Calculated properties

Ru2HfSi2 (I4/mmm) was studied in GGA-PBEsol, where its bulk modulus equals 210 GPa. SnGa2Sr3Ge (Imm2) was studied in GGA-PBEsol, where its bulk modulus equals 42 GPa. Within PET-OMat-S (machine-learned potential), In3Ta2HfTi6 (Cmmm) is found to have a bulk modulus of 106 GPa. CdBeSi2As4 (I-4) was studied in GGA-PBEsol, where its bulk modulus equals 74 GPa.